Calculations on Ta3WB4 (space group P-1) with SOGGA yield a N(E) within ~0.4 eV of EF of 0.283 states/eV per atom.
With HSE06, we obtain for CsBiSSe (space group R3m) (+1.6% biaxial strain in the (0001) plane, other dimensions held) a calculated lowest direct band-gap energy E_dir of 2.176 eV, a hole conductivity effective mass (directional harmonic mean) of 0.936 m_e, an E_strained − E_unstrained of 4.220 meV atom⁻¹ and a mean in-plane stress (negative in compression) of 1.265 GPa.
Calculations on tetragonal Sr2PdAg (space group P4/mmm, No. 123) with r2SCAN yield a volume per atom of 27.6 Å³/atom.
With MACE-MPA-0 (machine-learned potential), we obtain for hexagonal PtCoAl (space group P-62m, No. 189) a bulk modulus B0 of 162 GPa.
Calculations on tetragonal Np2Rh2Al (space group P4/mbm, No. 127) with PBEsol yield a lowest Γ-point phonon frequency excluding acoustic modes (imaginary reported as negative) of 36.76 cm-1.
Calculations on anti-ThCr2Si2-type Gd2BiO2 with r2SCAN yield a volume per atom of 20.8 Å³/atom.
Calculations on tetragonal CrAl3 (space group I4/mmm, No. 139) with HSE06 (remark: not the ground state) yield a N(E) within ~0.2 eV of EF of 0.234 states/eV per atom, a spin polarisation of the electronic states near the Fermi level of -28.51 % and a largest on-site spin moment of 3.133 μ_B.
With PBEsol+DMFT, we obtain for ludlamite (H8Fe3P2O12) a max. long-lived d moment (PM state) of 3.879 μ_B and a max. instantaneous d moment of 3.894 μ_B.
Calculations on TiV2C2 (space group Immm) with MS-B86bl yield a volume per atom of 11.1 Å³/atom.
Calculations on monoclinic C6Br6 (space group P21/c, No. 14) (-0.75% biaxial strain parallel to (100)) with r²SCAN+D3(BJ)-ATM+SOC yield an electron effective mass of 0.66 m_e.
With BEEF-vdW, we obtain for tetragonal Au7Cu (space group I4/mmm, No. 139) (remark: doubtful) a N(E) within ~0.2 eV of EF of 0.273 states/eV per atom.
With PBEsol, we obtain for tetragonal La5As4Bi (space group I4/mmm, No. 139) (remark: without LO-TO splitting) a top zone-centre optical mode of 177 cm-1.